The reaction MoCl5 → MoCl4* + Cl* at a full inhibitor layer of iodoethane (bound by EtI + H* → C2H5* + HI; 4.5 per nm²), less one molecule per cell, on amorphous Al2O3 surface bearing 7.2 OH groups per nm² (in-plane cell area 1.11 nm², pressure of the gas 10 Pa) was studied in transition-state theory on rev-vdW-DF2//r2SCAN+rVV10 (remark: not checked against measurements; a higher saddle may lie on the way; an unconfirmed saddle; one patch of a glass that a learned potential made; the slab has a lower form; with estimated vibrations), where its activation energy of the reaction from the adsorbed state, from the local Arrhenius slope at 400 °C equals 0.45 eV, its common logarithm of the forward reaction rate coefficient (per second, from the adsorbed state) at 400 °C equals 8.6 and its log₁₀ of the forward reaction rate per surface site (s⁻¹) at 400 °C, back reaction ignored equals -0.3.
Within transition-state theory on HSE06-D3(BJ)//r2SCAN+rVV10, the reaction MoCl4* + H2 → MoHCl3* + HCl on NH2/NH3-terminated AlN(0001) (75%/25% of top-layer Al sites) after N-H* + MoCl5 → N-MoCl4* + HCl (in-plane cell area 1.00 nm², pressure of the gas 10 Pa) (remark: not checked against measurements; the polar slab has an unscreened field; the precursor's own reaction is doubtful) is found to have an activation energy of the reaction from the adsorbed state, from the local Arrhenius slope at 250 °C of 1.29 eV, a common logarithm of the forward reaction rate coefficient (per second, from the adsorbed state) at 250 °C of -2.3, a log10 of the back-reaction rate constant in s⁻¹ at 250 °C of 5.1, a kB T² d ln k_des/dT for the gaseous product at 250 °C of 0.36 eV, a log10 k in s⁻¹ for the product desorption step at 250 °C of 11.6 and a log10 of the reactive uptake coefficient at 250 °C of -15.1.
Within transition-state theory on rev-vdW-DF2//r2SCAN+rVV10, the reaction MoCl5 → MoCl4* + Cl* at a full inhibitor layer of 1,2,4-triazole (bound by triazole → C2H2N3* + ½ H2; 5.6 per nm²) on clean (100) surface of TiN (in-plane cell area 1.78 nm², pressure of the gas 10 Pa) (remark: not checked against measurements; its electronic state is in doubt; with estimated vibrations) is found to have an activation energy of the reaction from the adsorbed state, from the local Arrhenius slope at 400 °C of 1.96 eV, a common logarithm of the forward reaction rate coefficient (per second, from the adsorbed state) at 400 °C of -1.5, a log10 of the back-reaction rate constant in s⁻¹ at 400 °C of 0.9 and a log₁₀ of the forward reaction rate per surface site (s⁻¹) at 400 °C, back reaction ignored of -8.1.
Within transition-state theory on HSE06-D3(BJ)//r2SCAN+rVV10, the reaction O-H* + MoO2Cl2 → O-MoO2Cl* + HCl at a full inhibitor layer of trimethoxy(propyl)silane (bound by Si(nPr)(OMe)3 + H* → SiC5H13O2* + CH4O; 1.6 per nm²) on amorphous Ta2O5 surface bearing 4.7 OH groups per nm² (in-plane cell area 1.27 nm², pressure of the gas 10 Pa) (remark: not checked against measurements; one patch of a glass that a learned potential made; the slab has a lower form; with estimated vibrations) is found to have an activation energy of the reaction from the adsorbed state, from the local Arrhenius slope at 400 °C of 0.68 eV, a common logarithm of the forward reaction rate coefficient (per second, from the adsorbed state) at 400 °C of 8.1, a log10 of the back-reaction rate constant in s⁻¹ at 400 °C of 10.4 and a log10 of the reactive uptake coefficient at 400 °C of -1.9.
Within transition-state theory on rev-vdW-DF2//r2SCAN+rVV10, the reaction Ru(EtCp)(NC4H4) → C11H12NRu* + H* (by C-H scission; Ru(EtCp)(NC4H4) = (ethylcyclopentadienyl)(pyrrolyl)ruthenium) on clean Ru(0001) (in-plane cell area 1.01 nm², pressure of the gas 10 Pa) (remark: this method missed its lab check on sticking probabilities; crowded by its periodic images; the adsorbed molecule has a nearly broken bond; with estimated vibrations) is found to have an activation energy of the reaction from the adsorbed state, from the local Arrhenius slope at 250 °C of 0.73 eV and a common logarithm of the forward reaction rate coefficient (per second, from the adsorbed state) at 250 °C of 6.3.
The reaction MoOCl4 → MoOCl3* + Cl* at a full inhibitor layer of butanal (bound by butanal → C4H7O* + ½ H2; 4.0 per nm²), less one molecule per cell, on clean W(110) (in-plane cell area 1.48 nm², pressure of the gas 10 Pa) was studied in transition-state theory on optB88-vdW//r2SCAN+rVV10 (remark: not checked against measurements; from a constrained structure, not a true saddle; the inhibitors move aside, over an unknown barrier; with estimated vibrations), where its activation energy of the reaction from the adsorbed state, from the local Arrhenius slope at 400 °C equals 0.51 eV, its common logarithm of the forward reaction rate coefficient (per second, from the adsorbed state) at 400 °C equals 9.4, its log10 of the back-reaction rate constant in s⁻¹ at 400 °C equals 9.4 and its log₁₀ of the forward reaction rate per surface site (s⁻¹) at 400 °C, back reaction ignored equals 4.1.
Within transition-state theory on ωB97M-V//r2SCAN+rVV10, the reaction O-H* + HfCl4 → O-HfCl3* + HCl at a full inhibitor layer of ethanol (bound by EtOH + OH* → C2H5O* + H2O; 4.1 per nm²), less one molecule per cell, on amorphous TiO2 surface bearing 4.1 OH groups per nm² (in-plane cell area 1.46 nm², pressure of the gas 10 Pa) (remark: not checked against measurements; from a constrained structure, not a true saddle; one patch of a glass that a learned potential made; the products lie above the transition state; with estimated vibrations) is found to have an activation energy of the reaction from the adsorbed state, from the local Arrhenius slope at 250 °C of 1.00 eV, a common logarithm of the forward reaction rate coefficient (per second, from the adsorbed state) at 250 °C of 3.5 and a log10 of the reactive uptake coefficient at 250 °C of 0.0.
The reaction O-H* + MoO2Cl2 → O-MoO2Cl* + HCl at a full inhibitor layer of (dimethylamino)trimethylsilane (bound by SiMe3(NMe2) + H* → SiC3H9* + C2H7N; 2.7 per nm²) on a-WO3 with 4.1 OH/nm² (W native oxide model) (in-plane cell area 1.46 nm², pressure of the gas 10 Pa) was studied in transition-state theory on HSE06-D3(BJ)//r2SCAN+rVV10 (remark: not checked against measurements; from a constrained structure, not a true saddle; one patch of a glass that a learned potential made; the products lie above the transition state; with estimated vibrations), where its activation energy of the reaction from the adsorbed state, from the local Arrhenius slope at 400 °C equals 1.36 eV, its common logarithm of the forward reaction rate coefficient (per second, from the adsorbed state) at 400 °C equals 1.6 and its log10 of the reactive uptake coefficient at 400 °C equals -12.2.
The reaction Si-H* + butanal → Si-(butanal·H)* on Si(100)-(2×1) with two H per dimer, one on each dimer atom (in-plane cell area 1.18 nm², pressure of the gas 10 Pa) was studied in transition-state theory on HSE06-D3(BJ)//r2SCAN+rVV10 (remark: r2SCAN+rVV10 missed its lab check on sticking probabilities), where its activation energy of the reaction from the adsorbed state, from the local Arrhenius slope at 250 °C equals 1.15 eV, its common logarithm of the forward reaction rate coefficient (per second, from the adsorbed state) at 250 °C equals 0.5, its log10 of the back-reaction rate constant in s⁻¹ at 250 °C equals -11.1 and its log10 of the reactive uptake coefficient at 250 °C equals -13.0.
The reaction O-H* + SiMe2Cl2 → O-SiMe2Cl* + HCl (SiMe2Cl2 = dichlorodimethylsilane) on methylated amorphous SiO2 with 2.8 × 10¹⁴ Si-CH3/cm² and 1.4 × 10¹⁴ OH/cm² (SiOCH model) (in-plane cell area 1.45 nm², pressure of the gas 10 Pa) was studied in transition-state theory on ωB97M-V//r2SCAN+rVV10 (remark: r2SCAN+rVV10 missed its lab check on sticking probabilities; one patch of a glass that a learned potential made; the slab may have a lower form), where its activation energy of the reaction from the adsorbed state, from the local Arrhenius slope at 250 °C equals 1.12 eV, its common logarithm of the forward reaction rate coefficient (per second, from the adsorbed state) at 250 °C equals 0.8, its log10 of the back-reaction rate constant in s⁻¹ at 250 °C equals -1.3 and its log10 of the reactive uptake coefficient at 250 °C equals -10.5.
The reaction N-H* + Hf(NO3)4 → N-Hf(NO3)3* + HNO3 at a full inhibitor layer of acetic acid (bound by AcOH + NH2* → C2H3O2* + NH3; 4.3 per nm²) on non-crystalline Si3N4 with 4.3 surface NH2 and 4.3 surface NH per square nanometer (in-plane cell area 1.16 nm², pressure of the gas 10 Pa) was studied in transition-state theory on HSE06-D3(BJ)//r2SCAN+rVV10 (remark: not checked against measurements; from a constrained structure, not a true saddle; its edge-sharing tetrahedra may be unusually reactive; one patch of a glass that a learned potential made; the slab has a lower form; with estimated vibrations), where its activation energy of the reaction from the adsorbed state, from the local Arrhenius slope at 250 °C equals 1.93 eV, its common logarithm of the forward reaction rate coefficient (per second, from the adsorbed state) at 250 °C equals -5.5, its log10 of the back-reaction rate constant in s⁻¹ at 250 °C equals 12.5 and its log10 of the reactive uptake coefficient at 250 °C equals -15.6.
Within transition-state theory on optB88-vdW//r2SCAN+rVV10, the reaction Ru(tmm)(CO)3 → Ru(tmm)(CO)2* + CO* (Ru(tmm)(CO)3 = tricarbonyl(trimethylenemethane)ruthenium) at a full inhibitor layer of (dimethylamino)trimethylsilane (bound by SiMe3(NMe2) → SiC5H14N* + ½ H2; 2.0 per nm²), less one molecule per cell, on clean Mo(110) (in-plane cell area 1.54 nm², pressure of the gas 10 Pa) (remark: not checked against measurements; from a constrained structure, not a true saddle; with estimated vibrations) is found to have an activation energy of the reaction from the adsorbed state, from the local Arrhenius slope at 250 °C of 0.50 eV, a common logarithm of the forward reaction rate coefficient (per second, from the adsorbed state) at 250 °C of 8.2, a log10 of the back-reaction rate constant in s⁻¹ at 250 °C of 12.3 and a log₁₀ of the forward reaction rate per surface site (s⁻¹) at 250 °C, back reaction ignored of 4.2.
Within transition-state theory on r2SCAN+rVV10, the reaction O-H* + hexyne → O-(hexyne·H)* (hexyne = 3-hexyne) on wurtzite CoO(0001) with 5.7 bridging OH per nm² (a model of native cobalt oxide) (in-plane cell area 1.40 nm², pressure of the gas 10 Pa) (remark: this method missed its lab check on sticking probabilities; a lower path may exist) is found to have an activation energy of the reaction from the adsorbed state, from the local Arrhenius slope at 250 °C of 1.10 eV, a log10(A / s⁻¹) for the reaction from the adsorbed state at 250 °C of 11.1, a common logarithm of the forward reaction rate coefficient (per second, from the adsorbed state) at 250 °C of 0.5, a log10 of the back-reaction rate constant in s⁻¹ at 250 °C of -9.0 and a log10 of the reactive uptake coefficient at 250 °C of -9.9.
The reaction OH* + FC6H4NH2 → C6H5FN* + H2O on amorphous HfO2 surface bearing 6.7 OH groups per nm² (in-plane cell area 1.19 nm², pressure of the gas 10 Pa) was studied in transition-state theory on ωB97M-V//r2SCAN+rVV10 (remark: r2SCAN+rVV10 missed its lab check on sticking probabilities; a lower path may exist; one patch of a glass that a learned potential made), where its activation energy of the reaction from the adsorbed state, from the local Arrhenius slope at 250 °C equals 1.04 eV, its common logarithm of the forward reaction rate coefficient (per second, from the adsorbed state) at 250 °C equals 3.1, its log10 of the back-reaction rate constant in s⁻¹ at 250 °C equals 12.7 and its log10 of the reactive uptake coefficient at 250 °C equals -5.8.
The reaction Ru(EtCp)2 → C14H17Ru* + H* (by C-H scission; Ru(EtCp)2 = bis(ethylcyclopentadienyl)ruthenium) at a full inhibitor layer of pyridine (bound by pyridine → C5H4N* + ½ H2; 4.7 per nm²), less one molecule per cell, on bare Cu(111) (1.48 nm² cell, gas at 10 Pa) was studied in transition-state theory on rev-vdW-DF2//r2SCAN+rVV10 (remark: not checked against measurements; an unconfirmed saddle; with estimated vibrations), where its activation energy of the reaction from the adsorbed state, from the local Arrhenius slope at 250 °C equals 2.02 eV, its common logarithm of the forward reaction rate coefficient (per second, from the adsorbed state) at 250 °C equals -5.5, its log10 of the back-reaction rate constant in s⁻¹ at 250 °C equals 8.7 and its log10 of the reactive uptake coefficient at 250 °C equals -17.2.